DFT results

| Crystal | Symmetry | System | Theory | Remark | Result |
|---|---|---|---|---|---|
| AgCuAl | P21/m | (010) surface, 11.0 Å thin film | optPBE-vdW | - | calculated bandgap 0.00 eV |
| Sc3PtC | Imma | neutral missing Sc atom (13-fold site), 30-atom simulation cell | BEEF-vdW | doubtful: a label or description may not fit the structure that was computed | DOS within ~0.4 eV of E_F 0.786 states/eV per atom |
| Ti3W5 | C2/m | neutral W-on-Ti antisite (next to 8 Ti and 6 W), 24-atom cell | r²SCAN | doubtful: a label or description may not fit the structure that was computed | average outward displacement of the defect's nearest neighbors -0.015 Å |
| La3Co3Sb | P63/m | (0001) surface, 8.5 Å film | PBEsol | - | surface formation energy 1.04 J m⁻² |
| Ta2NbW2Mo4 | C2/m | (100) surface, 12.8 Å thin film | PET-OMat-S (machine-learned potential) | - | surface formation energy 3.14 J m⁻² |
| Fe2Al | I41/amd | (001) surface, 5.6 Å film | HSE06 | - | calculated bandgap 0.00 eV |
| Sr2PtZn3Ge4 | P-4m2 | - | HSE06 | - | DOS within ~0.4 eV of E_F 0.300 states/eV per atom |
| Pt5Se6Te4 | P-3m1 | As substituting for Te (site 2 of 2), 1 in 12 | BEEF-vdW | - | DOS within ~0.4 eV of E_F 0.363 states/eV per atom |
| CsCl-type ScAg | - | (110) surface, 14.4 Å thin film | r²SCAN | - | average nearest-neighbor distance 2.889 Å; geometric slab thickness excluding atomic radii 12.10 Å; minimum distance between any two atoms 2.841 Å |
| NbMo4SSe9 | Cm | - | HSE06+D3(BJ) | - | calculated bandgap 0.00 eV |
| In4AgAu7Bi2Sb2 | Cm | - | optB88-vdW | doubtful: it includes the strain energy of another functional's geometry | E_form -0.02 eV per atom |
| TiVMoCo | F-43m | (110) surface, 6.3 Å thin film | LDA | - | work function Φ 4.87 eV |
| ordered AlP0.2Sb0.8 | I-4 | neutral antisite Sb on the Al sublattice (next to 4 Sb), 40-atom supercell, referenced to the pure elements | r²SCAN | - | energy of formation 2.16 eV |
| BaGa | P63/mmc | (11-20) surface, 11.2 Å thin film | r²SCAN | - | surface formation energy 0.56 J m⁻² |
| La2CoCuC | P4/mmm | Ag substitutional on Cu, substituted fraction x = 1/6 | HSE06 | - | substitutional energy -0.23 eV |
| CuO (copper(II) oxide) | P42/mmc | Pb substitutional on Cu, 25% Pb doping | v2-sregTM | - | DOS within ~0.4 eV of E_F 0.435 states/eV per atom |
| WPd2Ag | P4/mmm | neutral Pd vacancy, 32-atom cell, from the pure elements | HSE06 | doubtful: it includes the strain energy of another functional's geometry | energy of formation 2.34 eV |
| Zn4SnGeO8 | C2/m | neutral Sn-on-Zn antisite (6-fold site), 28-atom cell, from the pure elements | r²SCAN | - | energy of formation 3.21 eV |
| ordered In0.25Ga0.5Al0.25P | P1 | neutral antisite In on the Al sublattice, 48-atom supercell, referenced to the pure elements | PET-MAD-S 1.6 (machine-learned potential) | - | energy of formation 0.81 eV |
| MgNi2AsO6 | R3 | Te substituting for As, 1 in 4 | r²SCAN | - | a-axis lattice constant 4.976 Å; length of lattice vector c 13.60 Å; average distance from the dopant site to its 6 nearest neighbors 1.927 Å; relative change in mean atomic volume 2.523 % |
| BaSI | C2/m | (010) surface, 12.7 Å thin film | r²SCAN | - | conduction band minimum below the vacuum level 2.78 eV |
| In3AsS3 | Cm | (010) surface, 4.0 Å thin film | HSE06 | - | calculated bandgap 2.25 eV |
| Ti7BiGa4N4 | P-6m2 | middle pair | HSE06 | doubtful: it includes the strain energy of another functional's geometry | energy of the pair relative to the two isolated defects -0.392 eV |
| LaRh2Si2 | I4/mmm | (100) surface, 8.2 Å thin film | PBEsol | - | DOS within ~0.2 eV of E_F 0.556 states/eV per atom |